| Crystal | Space group | System | Functional | Magnetic moment [μB per atom] | experiment |
|---|---|---|---|---|---|
| FePd3 | I4/mmm, tetragonal | (100) surface, t_film = 5.8 Å | BLYP | 1.1 | - |
| Ca2Ru3O8 | C2/m, monoclinic | - | HSE06 hybrid DFT | 0.3 | - |
| Ti2MnSe4S2 | C2/m, monoclinic | - | r2SCAN meta-GGA | 0.3 | - |
| uranium diarsenide | P4/nmm, tetragonal | - | BEEF-vdW | 0.5 | - |
| Hf2VS4Te2 | C2/m | sheet, 2 layers | HSE06+D3(BJ) | 0.2 | - |
| Mn2Rh3Si | Cmmm, orthorhombic | (010) surface, t_film = 12.6 Å | r2SCAN meta-GGA | 1.5 | - |
| CoNi3 | R-3m | - | GGA-PBEsol | 0.9 | Co0.25Ni0.75 (alloy, Fm-3m): saturation moment per atom 0.89 μB |
| FePb | P6/mmm, hexagonal | - | v2-sregTM | 1.2 | - |
| Tl4Cr2F2I5Cl | C2/m | - | GGA-PBEsol | 0.6 | - |
| Nb5Fe | Cmmm, orthorhombic | - | GGA-PBEsol | 0.0 | - |
| Fe2C | - | (010) film, about 10 Å thick | GGA-PBEsol | 1.0 | - |
| Fe3Al4 | C2/m | - | GGA-PBEsol | 0.7 | - |